Simulation summary

PBE0-D3(BJ)/SMD//B3LYP-D4 gives the aqueous oxidation of the Ge-H bond of GeH(GeH3)2-H (a cluster model of germanium) by H2O2 with H3O⁺ (3 extra explicit H2O, preassociated etchant at 1 mol/L, concerted oxidation) (remark: this method missed its lab check) a ΔG of the reactant complex vs. separated reactants (25 °C) of 16.8 kJ/mol, a Gibbs energy of the transition state relative to the separated reactants (Ge-O forms, H-O forms, Ge-H breaks, O-O breaks and H transfer, 25 °C) of 99.7 kJ/mol and a relative Gibbs energy of the post-reaction complex (25 °C, separated reactants as zero) of -354.4 kJ/mol.
LC-ωPBE-D3(BJ)/SMD//B3LYP-D4 gives the aqueous GeF3-OGe(OH)3 + H3PO4 reaction (Ge–O cleavage, GeO2 cluster model) (associative attack at 1 molar etchant, with 3 more water molecules included explicitly) (remark: this method missed its lab check) a ΔG of the reactant complex vs. separated reactants (25 °C) of 17.8 kJ/mol, a ΔG for forming the first intermediate, an adduct, from the separate reactants at 25 °C of -30.5 kJ/mol, a Gibbs free energy change ΔG on going from the separated reactants to the second TS (Ge–O bond formation) at 25 °C of -8.9 kJ/mol, a ΔG of the second intermediate vs. separated reactants (adduct, 25 °C) of -54.0 kJ/mol, a ΔG‡ of TS3 (step with 2 H transfers) with respect to the separated reactants at 25 °C of -13.5 kJ/mol and a Gibbs free energy change for forming the third intermediate (adduct) from the isolated reactants at 25 °C of -39.5 kJ/mol.
LC-ωPBE-D3(BJ)/SMD//B3LYP-D4 gives hydrolytic Ta–N bond scission by H2O in aqueous solution (oxidised tantalum nitride surface modelled as a TaO(OH)2-NHTaO(OH)2 cluster) (hydrolyzed in pure water, 3 more waters included explicitly) (remark: this method missed its lab check; includes the metal's uptake of water; the metal may hold too few waters; forms with a further bridge, which can be much lower, were left out) a ΔG of the reactant complex vs. separated reactants (25 °C) of -116.9 kJ/mol, a transition-state Gibbs energy with respect to the separated reactants (Ta–N scission, 25 °C) of -69.9 kJ/mol and a relative Gibbs energy of the post-reaction complex (25 °C, separated reactants as zero) of -133.8 kJ/mol.
ωB97M-V/C-PCM//B3LYP-D4 gives the hydrolytic splitting of the Ge–Ge bond of the Ge model cluster Ge(GeH3)(OH)2-GeH3 in water with the help of HF (explicit solvation by 3 extra waters, 1 molar etchant, direct channel, not via an adduct) (remark: this method missed its lab check) a ΔG of the reactant complex vs. separated reactants (25 °C) of 17.2 kJ/mol, a Gibbs energy of the first transition state relative to the separated reactants (Ge-O forms, Ge-Ge breaks and 3 H transfers, 25 °C) of 148.2 kJ/mol, a Gibbs free energy change from the separated reactants to the bond-cleaved intermediate bearing a new group on the central atom at 25 °C of 152.4 kJ/mol, a Gibbs free energy of TS2 (2 H transfers) relative to the separated reactants at 25 °C of 166.5 kJ/mol and a relative Gibbs energy of the post-reaction complex (25 °C, separated reactants as zero) of 20.6 kJ/mol.
LC-ωPBE-D3(BJ)/SMD//B3LYP-D4 gives the reaction Ga(OH)2(H2O)-NHGa(OH)2(H2O) + HO2⁻ (aq, Ga-N cleavage, anion O-O bond kept, GaN cluster model) (plus 3 explicit H2O, etchant conc. 1 M, route beginning with attachment of the incoming group to the metal) (remark: this method missed its lab check; includes the metal's uptake of water; the metal may hold too few waters; forms with a further bridge, which can be much lower, were left out) a ΔG of the reactant complex vs. separated reactants (25 °C) of -52.7 kJ/mol, an activation free energy ΔG‡ from the isolated reactants to TS1 at 25 °C (H transfer with formation of the Ga-O bond) of -7.4 kJ/mol, a Gibbs energy with respect to the infinitely separated reactants of the intermediate with the bond intact and a new group other than water coordinated to the metal at 25 °C of -43.2 kJ/mol, a ΔG‡(TS2) with respect to the separated reactants for Ga–N bond scission at 25 °C of 27.7 kJ/mol and a relative Gibbs energy of the post-reaction complex (25 °C, separated reactants as zero) of -53.2 kJ/mol.
DLPNO-CCSD(T)/CBS//B3LYP-D4 plus ωB97M-V/SMD solvation predicts that the breaking of the Si–H bond in Si(OH)2F-H by aqueous OH⁻ (associative attack at 1 molar etchant, with 3 more water molecules included explicitly) (remark: this method missed its lab check) has a ΔG of the reactant complex vs. separated reactants (25 °C) of -20.2 kJ/mol, a relative Gibbs energy of TS1 (Si-O formation, 25 °C, separated reactants taken as zero) of 28.7 kJ/mol, a ΔG for forming the first intermediate, an adduct, from the separate reactants at 25 °C of -18.3 kJ/mol, a ΔG‡(TS2) with respect to the separated reactants for Si–H bond scission at 25 °C of 32.3 kJ/mol, a G(INT2) − G(separated reactants) at 25 °C (bond broken, new group on the center) of 10.2 kJ/mol and a relative Gibbs energy of the post-reaction complex (25 °C, separated reactants as zero) of -109.0 kJ/mol.
r2SCAN-D4/SMD//B3LYP-D4 gives Si–O bond cleavage in Si(OH)2F-OSi(OH)3 (a cluster model of SiO2) by H3PO4 together with H3O⁺ in aqueous solution (3 additional explicit water molecules, 1 M preassociated etchant, associative pathway) (remark: this method missed its lab check) a ΔG of the reactant complex vs. separated reactants (25 °C) of -5.7 kJ/mol, a relative Gibbs energy of TS1 (Si-O formation, 25 °C, separated reactants taken as zero) of 37.7 kJ/mol, a ΔG for forming the first intermediate, an adduct, from the separate reactants at 25 °C of 24.9 kJ/mol, a Gibbs free energy change from the isolated reactants to the second transition state (hydrogen transfer) at 25 °C of 44.2 kJ/mol, a ΔG of the second intermediate vs. separated reactants (adduct, 25 °C) of 43.8 kJ/mol and a Gibbs free energy of TS3 (Si-O bond cleavage) relative to the separated reactants at 25 °C of 45.1 kJ/mol.
ωB97M-V/SMD//B3LYP-D4 gives F⁻ attack on a SiF3-GeH3 cluster representing SiGe with Si–Ge bond rupture in aqueous medium (associative attack at 1 molar etchant, with 3 more water molecules included explicitly) (remark: this method missed its lab check) a ΔG of the reactant complex vs. separated reactants (25 °C) of 37.9 kJ/mol, a ΔG for forming the first intermediate, an adduct, from the separate reactants at 25 °C of -22.6 kJ/mol, a Gibbs free energy change ΔG on going from the separated reactants to the second TS (Si–O bond formation) at 25 °C of -3.8 kJ/mol, a ΔG of the second intermediate vs. separated reactants (adduct, 25 °C) of -13.5 kJ/mol, a Gibbs free energy of TS3 (Si-Ge bond cleavage) relative to the separated reactants at 25 °C of 28.7 kJ/mol and an INT3 free energy at 25 °C referenced to infinitely separated reactants (after bond scission, with a new group on the reaction center) of 6.6 kJ/mol.
ωB97M-V/SMD//B3LYP-D4 predicts that the aqueous cleavage of the Si-Si bond of Si(SiH3)(OH)2-SiH3 (a cluster model of silicon) by HF with H3O⁺ (3 further explicit waters, etchant at 1 mol/L, its parts already together, associative path) (remark: this method missed its lab check) has a ΔG of the reactant complex vs. separated reactants (25 °C) of 24.7 kJ/mol, an activation free energy ΔG‡ from the isolated reactants to TS1 at 25 °C (H transfer with formation of the Si-F bond) of 75.9 kJ/mol, a free energy of the adduct intermediate relative to the isolated reactants at 25 °C of 63.9 kJ/mol, a Gibbs free energy change from the separate reactants to transition state 2 (Si–Si bond rupture with 2 H transfers) at 25 °C of 87.6 kJ/mol and a relative Gibbs energy of the post-reaction complex (25 °C, separated reactants as zero) of -109.4 kJ/mol.
ωB97M-V/SMD//B3LYP-D4 gives the aqueous cleavage of the Ge-H bond of GeH(GeH3)2-H (a cluster model of germanium) by water (no further explicit waters, etchant at 1 mol/L, direct path with no adduct) (remark: this method missed its lab check) a ΔG of the reactant complex vs. separated reactants (25 °C) of 11.9 kJ/mol, a relative Gibbs free energy of the TS for Ge–O formation, Ge–H cleavage and H transfer at 25 °C (separated reactants = 0) of 212.4 kJ/mol and a relative Gibbs energy of the post-reaction complex (25 °C, separated reactants as zero) of 18.7 kJ/mol.
ωB97M-V/C-PCM//B3LYP-D4 gives the aqueous cleavage of the Si-O bond of Si(C3H7)(OH)2-OSiH3 (a cluster model of a low-k film or a silane's monolayer) by acid hydrolysis with H3O⁺ (associative attack at 1 molar etchant, with 3 more water molecules included explicitly) (remark: this method missed its lab check; probably too high, as the hydronium must stay beside the bond) a ΔG of the reactant complex vs. separated reactants (25 °C) of 33.7 kJ/mol, a free energy of the adduct intermediate relative to the isolated reactants at 25 °C of 89.4 kJ/mol, a G(TS2) − G(separated reactants) for Si–O bond breaking with H transfer at 25 °C of 89.2 kJ/mol and a relative Gibbs energy of the post-reaction complex (25 °C, separated reactants as zero) of 51.4 kJ/mol.
PBE0-D3(BJ)/SMD//B3LYP-D4 predicts that the aqueous oxidation of the Si-H bond of Si(SiH3)(PH2)(OH)-H (a cluster model of silicon with phosphorus) by peracetic acid (stepwise oxidative pathway, 1 M etchant, 3 added explicit waters) (remark: this method missed its lab check) has a ΔG of the reactant complex vs. separated reactants (25 °C) of 13.9 kJ/mol, a G(TS1) − ΣG(isolated reactants) at 25 °C (Si–O bond formation and 2 H transfers) of 70.7 kJ/mol, a free energy of the adduct intermediate relative to the isolated reactants at 25 °C of 67.6 kJ/mol, a Gibbs free energy of TS2 (H–O formation, Si–H and O–O cleavage, H transfer) relative to the separated reactants at 25 °C of 94.6 kJ/mol and a relative Gibbs energy of the post-reaction complex (25 °C, separated reactants as zero) of -423.3 kJ/mol.
r2SCAN-D4/SMD//B3LYP-D4 predicts that the aqueous Si(OH)2F-OSiH3 + HF reaction (Si–O cleavage, SiO2 cluster model) (associative attack at 1 molar etchant, with 3 more water molecules included explicitly) (remark: this method missed its lab check) has a ΔG of the reactant complex vs. separated reactants (25 °C) of 10.1 kJ/mol, a G(TS1) − ΣG(isolated reactants) at 25 °C (Si–F bond formation and 2 H transfers) of 34.1 kJ/mol, a ΔG for forming the first intermediate, an adduct, from the separate reactants at 25 °C of 18.5 kJ/mol, a ΔG of the second intermediate vs. separated reactants (adduct, 25 °C) of 30.8 kJ/mol, a Gibbs free energy of TS3 (Si-O bond cleavage) relative to the separated reactants at 25 °C of 37.7 kJ/mol and a relative Gibbs energy of the post-reaction complex (25 °C, separated reactants as zero) of 8.8 kJ/mol.
PBE0-D3(BJ)/SMD//B3LYP-D4 predicts that the aqueous cleavage of the Si-O bond of Si(CH3)3-OSi(OH)3 (a cluster model of a silylated oxide or low-k film) by H2PO4⁻ (3 further explicit waters, etchant at 1 mol/L, direct path with no adduct) (remark: this method missed its lab check) has a ΔG of the reactant complex vs. separated reactants (25 °C) of -1.2 kJ/mol, a Gibbs energy of the transition state relative to the separated reactants (Si-O forms and Si-O breaks, 25 °C) of 119.0 kJ/mol and a relative Gibbs energy of the post-reaction complex (25 °C, separated reactants as zero) of 5.2 kJ/mol.
PBE0-D3(BJ)/SMD//B3LYP-D4 gives the aqueous oxidation of the Ge-H bond of GeH(GeH3)2-H (a cluster model of germanium) by peracetic acid (3 further explicit waters, etchant at 1 mol/L, one-step oxidation) (remark: this method missed its lab check) a ΔG of the reactant complex vs. separated reactants (25 °C) of 18.8 kJ/mol, a Gibbs energy barrier at 25 °C measured from the free reactants (Ge-H and O-O bond scission, Ge-O and H-O bond formation, transfer of 2 H) of 96.1 kJ/mol and a relative Gibbs energy of the post-reaction complex (25 °C, separated reactants as zero) of -339.1 kJ/mol.
LC-ωPBE-D3(BJ)/SMD//B3LYP-D4 gives the oxidation of the Si-Si linkage in SiF3-Si(SiH3)3 (a molecular model of silicon) in aqueous media with H2O2 as the oxidant (stepwise oxidative pathway, 1 M etchant, 3 added explicit waters) (remark: this method missed its lab check) a ΔG of the reactant complex vs. separated reactants (25 °C) of 32.9 kJ/mol, an activation free energy ΔG‡ from the isolated reactants to TS1 at 25 °C (H transfer with formation of the Si-O bond) of 33.2 kJ/mol, a free energy of the adduct intermediate relative to the isolated reactants at 25 °C of 28.8 kJ/mol, a relative Gibbs energy of TS2 at 25 °C (forming Si-O, breaking Si-Si and O-O, transferring H, separated reactants = 0) of 74.5 kJ/mol and a relative Gibbs energy of the post-reaction complex (25 °C, separated reactants as zero) of -485.5 kJ/mol.
ωB97M-V/C-PCM//B3LYP-D4 gives the aqueous cleavage of the Si-Si bond of Si(OSiH3)(SiH3)(OH)-SiH3 (a cluster model of silicon with oxygen) by OH⁻ (associative attack at 1 molar etchant, with 3 more water molecules included explicitly) (remark: this method missed its lab check) a ΔG of the reactant complex vs. separated reactants (25 °C) of -19.2 kJ/mol, an activation free energy ΔG‡ from the isolated reactants to TS1 at 25 °C (H transfer with formation of the Si-O bond) of 28.4 kJ/mol, a ΔG for forming the first intermediate, an adduct, from the separate reactants at 25 °C of -2.9 kJ/mol, a ΔG(separated reactants → TS2) for Si–Si bond cleavage at 25 °C of -5.4 kJ/mol, a G(INT2) − G(separated reactants) at 25 °C (bond broken, new group on the center) of -32.2 kJ/mol and a Gibbs free energy of TS3 (H transfer) relative to the separated reactants at 25 °C of -25.1 kJ/mol.
ωB97M-V/C-PCM//B3LYP-D4 gives the aqueous cleavage of the Sn-O bond of Sn(OH)3-OSi(OH)3 (a cluster model of a silicate of Sn) by HF2⁻ (3 further explicit waters, etchant at 1 mol/L, a path on which the metal first binds the new group) (remark: this method missed its lab check; includes the metal's uptake of water; the metal may hold too few waters; forms with a further bridge, which can be much lower, were left out) a ΔG of the reactant complex vs. separated reactants (25 °C) of -56.5 kJ/mol, a relative Gibbs energy of TS1 (Sn-F formation, 25 °C, separated reactants taken as zero) of -17.0 kJ/mol, a relative free energy ΔG of IM1 at 25 °C (bond still intact, new ligand other than water at the metal centre, separated reactants taken as zero) of -93.6 kJ/mol, a Gibbs free energy change ΔG on going from the separated reactants to the second TS (Sn–F bond formation) at 25 °C of -42.3 kJ/mol, a free energy of intermediate 2, with the bond unbroken and a new non-aqua ligand on the metal centre, relative to the isolated reactants at 25 °C of -116.2 kJ/mol and a ΔG‡ of TS3 (step with 2 H transfers) with respect to the separated reactants at 25 °C of -85.6 kJ/mol.
LC-ωPBE-D3(BJ)/SMD//B3LYP-D4 predicts that the aqueous cleavage of the B-O bond of B(OH)2-OPO(OH)2 (a cluster model of borophosphosilicate glass) by water (helped by H3PO4) (associative attack at 1 molar etchant, with 3 more water molecules included explicitly) (remark: this method missed its lab check) has a ΔG of the reactant complex vs. separated reactants (25 °C) of -5.6 kJ/mol, a relative Gibbs energy of TS1 (B-O formation, 25 °C, separated reactants taken as zero) of 20.1 kJ/mol, a ΔG for forming the first intermediate, an adduct, from the separate reactants at 25 °C of -17.9 kJ/mol, a ΔG of the second intermediate vs. separated reactants (adduct, 25 °C) of -7.7 kJ/mol, a Gibbs free energy of TS3 (B-O bond cleavage) relative to the separated reactants at 25 °C of 17.1 kJ/mol and a relative Gibbs energy of the post-reaction complex (25 °C, separated reactants as zero) of -24.4 kJ/mol.
ωB97M-V/C-PCM//B3LYP-D4 gives the cleavage of the Si–N bond of the silicon nitride cluster model Si(NH2)3-NHSi(OH)3 by HF in aqueous solution (associative attack at 1 molar etchant, with 3 more water molecules included explicitly) (remark: this method missed its lab check) a ΔG of the reactant complex vs. separated reactants (25 °C) of -6.6 kJ/mol, a relative Gibbs energy of TS1 (Si-F formation, 25 °C, separated reactants taken as zero) of 8.3 kJ/mol, a ΔG for forming the first intermediate, an adduct, from the separate reactants at 25 °C of -45.4 kJ/mol, a Gibbs free energy change from the isolated reactants to the second transition state (hydrogen transfer) at 25 °C of -6.0 kJ/mol, a ΔG of the second intermediate vs. separated reactants (adduct, 25 °C) of -23.9 kJ/mol and a Gibbs free energy of TS3 (H transfer) relative to the separated reactants at 25 °C of -5.7 kJ/mol.
ωB97M-V/C-PCM//B3LYP-D4 gives the reaction in which HF2⁻, accompanied by NH4⁺, splits the Si–N bond of the silicon nitride model fragment Si(OH)3-N(SiH3)2 in an aqueous medium (3 additional explicit water molecules, 1 M preassociated etchant, associative pathway) (remark: this method missed its lab check) a ΔG of the reactant complex vs. separated reactants (25 °C) of 27.5 kJ/mol, an activation free energy ΔG‡ from the isolated reactants to TS1 at 25 °C (H transfer with formation of the Si-F bond) of 55.1 kJ/mol, a ΔG for forming the first intermediate, an adduct, from the separate reactants at 25 °C of 43.6 kJ/mol, a Gibbs free energy change from the isolated reactants to the second transition state (hydrogen transfer) at 25 °C of 65.6 kJ/mol, a ΔG of the second intermediate vs. separated reactants (adduct, 25 °C) of 27.1 kJ/mol and a Gibbs free energy of TS3 (Si-N bond cleavage) relative to the separated reactants at 25 °C of 26.9 kJ/mol.
r2SCAN-D4/SMD//B3LYP-D4 predicts that the aqueous reaction of water with the SiGe model cluster Ge(GeH3)(SiH3)(OH)-SiH3 that breaks the Ge–Si bond (model with 3 extra explicit waters, reacting directly in pure water without forming an adduct) (remark: this method missed its lab check) has a ΔG of the reactant complex vs. separated reactants (25 °C) of 10.8 kJ/mol, a free-energy barrier from the separated reactants for Ge–O bond formation and Ge–Si bond cleavage with hydrogen transfer at 25 °C of 161.8 kJ/mol and a relative Gibbs energy of the post-reaction complex (25 °C, separated reactants as zero) of 6.8 kJ/mol.
r2SCAN-D4/SMD//B3LYP-D4 gives acid hydrolysis of the Si–Cl bond in Si(OH)3-Cl by aqueous H3O⁺ (associative attack at 1 molar etchant, with 3 more water molecules included explicitly) (remark: this method missed its lab check; probably too high, as the hydronium must stay beside the bond) a ΔG of the reactant complex vs. separated reactants (25 °C) of 26.0 kJ/mol, a relative Gibbs energy of TS1 (Si-O formation, 25 °C, separated reactants taken as zero) of 63.4 kJ/mol, a free energy of the adduct intermediate relative to the isolated reactants at 25 °C of 54.5 kJ/mol, a G(TS2) − G(separated reactants) for Si–Cl bond breaking with H transfer at 25 °C of 48.6 kJ/mol and a relative Gibbs energy of the post-reaction complex (25 °C, separated reactants as zero) of 18.2 kJ/mol.
ωB97M-V/SMD//B3LYP-D4 predicts that Si-Si cleavage by H2F3⁻(aq) in silicon modeled as the SiH3-SiH3 cluster (associative attack at 1 molar etchant, with 3 more water molecules included explicitly) (remark: this method missed its lab check) has a ΔG of the reactant complex vs. separated reactants (25 °C) of 28.1 kJ/mol, a G(TS1) − ΣG(isolated reactants) at 25 °C (Si–F bond formation and 2 H transfers) of 75.7 kJ/mol, a free energy of the adduct intermediate relative to the isolated reactants at 25 °C of 62.5 kJ/mol, a Gibbs free energy change from the separate reactants to transition state 2 (Si–Si bond rupture with 2 H transfers) at 25 °C of 89.8 kJ/mol and a relative Gibbs energy of the post-reaction complex (25 °C, separated reactants as zero) of -75.9 kJ/mol.
LC-ωPBE-D3(BJ)/SMD//B3LYP-D4 gives HO2⁻-induced Ga–O scission in Ga(OH)2(H2O)-OGa(OH)2(H2O) (a cluster mimicking Ga2O3) in aqueous medium via a pathway that preserves the reagent's O–O bond (plus 3 explicit H2O, etchant conc. 1 M, route beginning with attachment of the incoming group to the metal) (remark: this method missed its lab check; includes the metal's uptake of water; the metal may hold too few waters; forms with a further bridge, which can be much lower, were left out) a ΔG of the reactant complex vs. separated reactants (25 °C) of -49.4 kJ/mol, a relative Gibbs energy of TS1 (Ga-O formation, 25 °C, separated reactants taken as zero) of -2.9 kJ/mol, a relative free energy ΔG of IM1 at 25 °C (bond still intact, new ligand other than water at the metal centre, separated reactants taken as zero) of -16.9 kJ/mol, a Gibbs free energy change from the isolated reactants to the second transition state (hydrogen transfer) at 25 °C of -17.8 kJ/mol, a free energy of intermediate 2, with the bond unbroken and a new non-aqua ligand on the metal centre, relative to the isolated reactants at 25 °C of -20.8 kJ/mol and a ΔG‡ of TS3 (step with 2 H transfers) with respect to the separated reactants at 25 °C of -15.6 kJ/mol.
ωB97M-V/C-PCM//B3LYP-D4 predicts that NH4⁺-assisted cleavage by F⁻ of the Si–O bond in a SiF3-OSi(OH)3 cluster representing SiO2 in water (3 additional explicit water molecules, 1 M preassociated etchant, associative pathway) (remark: this method missed its lab check) has a ΔG of the reactant complex vs. separated reactants (25 °C) of 8.4 kJ/mol, a relative Gibbs energy of TS1 (Si-F formation, 25 °C, separated reactants taken as zero) of 11.9 kJ/mol, a ΔG for forming the first intermediate, an adduct, from the separate reactants at 25 °C of -36.5 kJ/mol, a Gibbs free energy change ΔG on going from the separated reactants to the second TS (Si–O bond formation) at 25 °C of -18.4 kJ/mol, a ΔG of the second intermediate vs. separated reactants (adduct, 25 °C) of -32.1 kJ/mol and a Gibbs free energy change for forming the third intermediate (adduct) from the isolated reactants at 25 °C of 7.5 kJ/mol.
LC-ωPBE-D3(BJ)/SMD//B3LYP-D4 predicts that the aqueous cleavage of the B-N bond of B(OH)2-NHB(NH2)2 (a cluster model of boron nitride) by HF2⁻ (associative attack at 1 molar etchant, with 3 more water molecules included explicitly) (remark: this method missed its lab check) has a ΔG of the reactant complex vs. separated reactants (25 °C) of 29.7 kJ/mol, a relative Gibbs energy of TS1 (B-F formation, 25 °C, separated reactants taken as zero) of 63.5 kJ/mol, a ΔG for forming the first intermediate, an adduct, from the separate reactants at 25 °C of 34.9 kJ/mol, a Gibbs free energy of TS2 (2 H transfers) relative to the separated reactants at 25 °C of 57.0 kJ/mol, a ΔG of the second intermediate vs. separated reactants (adduct, 25 °C) of 9.7 kJ/mol and a Gibbs free energy of TS3 (B-N bond cleavage) relative to the separated reactants at 25 °C of 36.2 kJ/mol.
LC-ωPBE-D3(BJ)/SMD//B3LYP-D4 gives water-induced Si–C bond rupture in a low-κ organosilicate modeled as a SiF3-CH3 cluster in aqueous solution (4 additional explicit water molecules, pure water, associative mechanism) (remark: this method missed its lab check) a ΔG of the reactant complex vs. separated reactants (25 °C) of 29.3 kJ/mol, a relative Gibbs energy of TS1 (Si-O formation, 25 °C, separated reactants taken as zero) of 44.6 kJ/mol, a ΔG for forming the first intermediate, an adduct, from the separate reactants at 25 °C of 33.7 kJ/mol, a Gibbs free energy change from the isolated reactants to the second transition state (hydrogen transfer) at 25 °C of 35.7 kJ/mol, a ΔG of the second intermediate vs. separated reactants (adduct, 25 °C) of 34.7 kJ/mol and a Gibbs energy of the third transition state relative to the separated reactants (Si-C breaks and H transfer, 25 °C) of 150.8 kJ/mol.
r2SCAN-D4/SMD//B3LYP-D4 gives the aqueous cleavage of the Sn-O bond of Sn(OH)3-OGa(OH)2(H2O) (a cluster model of an oxide of In, Ga, Zn or Sn, such as IGZO or ITO) by oxalic acid (3 further explicit waters, etchant at 1 mol/L, a path on which the metal first binds the new group) (remark: this method missed its lab check; includes the metal's uptake of water; the metal may hold too few waters; forms with a further bridge, which can be much lower, were left out) a ΔG of the reactant complex vs. separated reactants (25 °C) of -50.3 kJ/mol, a relative Gibbs energy of TS1 (Sn-O formation, 25 °C, separated reactants taken as zero) of -46.5 kJ/mol, a relative free energy ΔG of IM1 at 25 °C (bond still intact, new ligand other than water at the metal centre, separated reactants taken as zero) of -97.3 kJ/mol, a Gibbs free energy change ΔG on going from the separated reactants to the second TS (Sn–O bond formation) at 25 °C of -44.9 kJ/mol, a free energy of intermediate 2, with the bond unbroken and a new non-aqua ligand on the metal centre, relative to the isolated reactants at 25 °C of -123.9 kJ/mol and a Gibbs free energy of TS3 (Sn-O bond cleavage) relative to the separated reactants at 25 °C of -76.5 kJ/mol.
PBE0-D3(BJ)/SMD//B3LYP-D4 predicts that silicon–carbon bond scission by the HF2⁻ ion in water for SiC or SiCO modeled as the cluster Si(CH2SiH3)F2-CH2SiH3 (associative attack at 1 molar etchant, with 3 more water molecules included explicitly) (remark: this method missed its lab check) has a ΔG of the reactant complex vs. separated reactants (25 °C) of 29.8 kJ/mol, a relative Gibbs energy of TS1 (Si-F formation, 25 °C, separated reactants taken as zero) of 49.6 kJ/mol, a free energy of the adduct intermediate relative to the isolated reactants at 25 °C of 34.1 kJ/mol, a G(TS2) − ΣG(isolated reactants) for Si–C bond breaking with H transfer at 25 °C of 145.2 kJ/mol and a relative Gibbs energy of the post-reaction complex (25 °C, separated reactants as zero) of -72.8 kJ/mol.
r2SCAN-D4/SMD//B3LYP-D4 gives the aqueous GeH2(OH)-SGeH3 + H3PO4 reaction (Ge–S cleavage, GeS2 cluster model) (explicit solvation by 3 extra waters, 1 molar etchant, direct channel, not via an adduct) (remark: this method missed its lab check) a ΔG of the reactant complex vs. separated reactants (25 °C) of 14.1 kJ/mol, a free-energy barrier from the separated reactants at 25 °C for forming Ge–O and breaking Ge–S with 2 H transfers of 68.9 kJ/mol and a relative Gibbs energy of the post-reaction complex (25 °C, separated reactants as zero) of 32.2 kJ/mol.
LC-ωPBE-D3(BJ)/SMD//B3LYP-D4 predicts that the aqueous cleavage of the Si-O bond of Si(OSiH3)2F-OSiH3 (a cluster model of SiO2) by HO2⁻ (keeping its O-O bond) (3 further explicit waters, etchant at 1 mol/L, associative path) (remark: this method missed its lab check) has a ΔG of the reactant complex vs. separated reactants (25 °C) of 26.6 kJ/mol, a relative Gibbs energy of TS1 (Si-O formation, 25 °C, separated reactants taken as zero) of 33.9 kJ/mol, a free energy of the adduct intermediate relative to the isolated reactants at 25 °C of -13.3 kJ/mol, a G(TS2) − G(separated reactants) for Si–O bond breaking with H transfer at 25 °C of 52.4 kJ/mol and a relative Gibbs energy of the post-reaction complex (25 °C, separated reactants as zero) of -8.9 kJ/mol.